According to DFT (r2SCAN), the V_Al–B complex in TiAlN2 in I41/amd (B coordinated to 3 N, one Ti atom shifted from its own site onto the Al sublattice) has a minimum B-N distance of 1.50 Å and a distance from B to the nearest ideal Ti lattice site (vacant) of 0.95 Å.